Computed values

V(Co)-mediated Sn(Co) diffusion in hcp cobalt metal in P63/mmc, #194 (path: the lowest for long-range travel) was studied in GGA-PBEsol, where its Em equals 1.34 eV.
the gas-phase dissociation Ir(Me-amd)(C2H4)⁻ → Ir(C2H4) + Me-amd⁻ (Me-amd: N,N'-dimethylacetamidinato) was studied in ωB97M-V//ωB97X-D3(BJ) (remark: not checked against measurements), where its dissociation energy (T = 0 K) equals 2.88 eV.
Within HSE06-D3(BJ) on r²SCAN+rVV10 geometries, monolayer SnS2 on monolayer HfS2 (parallel, AbC BcA stacking) (stacking written from the bottom layer up, anion sites capitalized, lattice mismatch fully accommodated by strain) (remark: not checked against measurements; sensitive to the layer spacing, which this method didn't relax) is found to have an energy difference ΔE from the AbC AbC configuration of 18.66 meV per unit cell.
the aqueous cleavage of the Si-N bond of Si(NH2)3-NH2 (a cluster model of silicon nitride) by NH2OH (by its O) (microsolvated by 3 extra waters, 1 mol/L etchant, associative route) was studied in PBE0-D3(BJ)/SMD//B3LYP-D4 (remark: this method missed its lab check), where its complexation free energy at 25 °C (reactant complex minus separated reactants) equals 6.0 kJ mol⁻¹, its Gibbs energy of activation Δ‡G for TS1 measured from the isolated reactants (formation of the Si-O bond, 25 °C) equals 60.3 kJ mol⁻¹, its ΔG(separated reactants → intermediate adduct) at 25 °C equals -1.8 kJ mol⁻¹, its ΔG‡(TS2) with respect to the separated reactants for Si–N bond scission at 25 °C equals 7.6 kJ mol⁻¹ and its G(product complex) − G(separated reactants) at 25 °C equals -41.0 kJ mol⁻¹.
Substitutional S in elemental silicon (charge +2, atom: S with 4 Si at 2.43 Å, part of the defect) was studied in r²SCAN ΔSCF (remark: such values missed their lab check, which had only other elements; one k-point can split like atoms by about 0.3 eV; less sure, as charge may have moved towards the hole), where its S 2p BE shift referenced to the sulfur-on-silicon defect with charge 0 equals 1.43 eV and its final-state component of the S 2p CLS (vs. S_Si with q = 0) equals 0.12 eV.
the reaction Cu(iPr-amd)* → Cu* + iPr-amd* on Cu(111) (iPr-amd: N,N'-diisopropylacetamidinate) was studied in harmonic transition-state theory on r²SCAN+rVV10//rev-vdW-DF2 (remark: the same calculation in rev-vdW-DF2 missed its lab check on barriers), where its log10 k_fwd (s⁻¹) at 200 °C equals 8.4, its log10 k_fwd (s⁻¹) at 300 °C equals 9.0, its log10 k_fwd (s⁻¹) at 400 °C equals 9.5, its log10 of the reverse rate constant in s⁻¹ at 300 °C, per site at unit coverages equals 10.7 and its log10 of the reactive sticking coefficient at 300 °C equals 0.0.
Within PBEsol (partly with r²SCAN force constants) + T-matrix and Boltzmann transport, substitutional As on the N site in gallium mononitride (q = +1, 1 unpaired spin, defect density 1e20 cm⁻³, without phonon-carrier scattering) (remark: the same calculation in r2SCAN missed its lab check on dopants that give free carriers; leaves out scattering by the defect's spin or reorientation; rough, as its electronic state depends on the k-points; sensitive to a small gap between the defect's levels) is found to have an average phonon-defect relaxation rate 1/τ at 1 THz, mass mismatch only of 0.038 ns⁻¹, an average phonon-defect relaxation rate 1/τ at 1.5 THz, mass mismatch only of 0.21 ns⁻¹, an average phonon-defect relaxation rate 1/τ at 2 THz, mass mismatch only of 0.72 ns⁻¹, an average phonon-defect relaxation rate 1/τ at 3 THz, mass mismatch only of 5.4 ns⁻¹, an average phonon-defect relaxation rate 1/τ at 4 THz, mass mismatch only of 27 ns⁻¹ and an average phonon-defect relaxation rate 1/τ at 6 THz, mass mismatch only of 11 ns⁻¹.
Within HSE06-D3(BJ)//r²SCAN+rVV10, the reaction Mo(CO)6 → Mo(CO)5* + CO at a full inhibitor layer of methanesulfonic acid (bound by MeSO3H + NH2* → CH3SO3* + NH3; 3.4 per nm²), less one molecule per cell, on amorphous Si3N4 surface with 4.3 NH2 nm⁻² and 4.3 NH nm⁻² (A = 1.16 nm² per cell) (remark: not checked against measurements; its edge-sharing tetrahedra may be unusually reactive; one patch of a glass that a learned potential made; the slab has a lower form) is found to have a transition-state energy relative to the separated reactants of 0.78 eV, an activation barrier relative to the adsorbed state of 1.56 eV, a ΔETS, inhibited minus uninhibited surface, each at its best site of 0.29 eV, a reaction energy to the adsorbed products, relative to the separated reactants of 0.24 eV and a reaction energy between isolated reactants and isolated products of 0.39 eV.